DFT results

Task: estimate the HSE06 result for S on N's site in wurtzite AlN (P63mc) (charge 0, spin 1/2, about Cs symmetry, nucleus: Al with 4 N at 1.88 to 1.91 Å, 3.26 Å from the atom with the most spin) (remark: the isotropic part lacks core polarization).
Answer: isotropic ²⁷Al HFCC 46.7 MHz and ²⁷Al dipolar hyperfine coupling b (A_∥ = a_iso + 2b) 1.44 MHz